Computed values

| Compound | Space group | Case | Functional | Remark | Result | observed |
|---|---|---|---|---|---|---|
| monoclinic Co3NiSi8 | #12 | Va_{Co}⁰ center (site 1 of 2), 36-atom cell, from the pure elements | LDA | doubtful: it includes the strain energy of another functional's geometry | formation energy 2.9 eV | - |
| WC-type tantalum carbide | - | - | PBEsol | - | lattice parameter a 3.024 Å; unit-cell parameter c 2.855 Å; ρ 14.17 g/cc; mean nearest-neighbour distance 2.255 Å; shortest interatomic distance 2.255 Å | TaC (Fm-3m): density 14.3 g/cm³ (298 K) |
| α-quartz germanium dioxide(10-11) surface | - | 10.5 Å film | PBE | - | electron affinity 6.6 eV | - |
| trigonal AuCuSn2(11-20) surface | #164 | 8.5 Å film | PBE | - | average DOS within approximately ±0.2 eV of the Fermi level 0.428 states/eV per atom | - |
| B2 CoFe(110) surface | #221 | 11.9 Å film | PW91 | - | average DOS within approximately ±0.2 eV of the Fermi level 0.665 states/eV per atom; electron spin polarization in an energy window around EF -51.79 %; largest local spin magnetic moment μ_spin 2.854 Bohr magnetons | - |
| Lu4S5O | C2 | - | r²SCAN | - | lattice parameter a 11.42 Å; b-axis length 6.462 Å; unit-cell parameter c 6.793 Å; cell angle beta (conventional cell) 120.3 deg | - |
| orthorhombic SnSi | #44 | - | r²SCAN+rVV10 | - | atomic volume 28 Å3/atom | - |
| triclinic HfTiW2O8 | #1 | - | PBEsol | - | formation energy per atom -2.6 eV/atom | - |